Computed values

| Compound | System | Functional | Remark | Arrhenius-form activation energy for release of the gaseous product from the surface at 250 °C [eV] | 250 °C desorption rate constant of the gaseous product, as log10(k/s⁻¹) |
|---|---|---|---|---|---|
| amorphous Al2O3 with 7.2 OH per nm² | reaction CH3S* + H* → MeSH at a full inhibitor layer of methanethiol (bound by MeSH + OH* → CH3S* + H2O; 4.5 per nm²), 1.11 nm² cell | transition-state theory on ωB97M-V//r2SCAN+rVV10 | r2SCAN+rVV10 missed its lab check on layers' densities and losses; one patch of a glass that a learned potential made; the slab has a lower form; with estimated vibrations | 0.98 | 7.5 |